Simulation summary

Formula	Symmetry	Case	Functional	Shear modulus (VRH average) [GPa]	Modulus of elasticity (Hill average) [GPa]	C11 [GPa]	C12 [GPa]	C44 [GPa]	Poisson's ratio ν_H in the Hill approximation
CaIn3	Pm-3m	same cell size and shape as CaPb3	MACE-MPA-0 (machine-learned potential)	11.65	28.97	30.87	12.79	13.80	0.243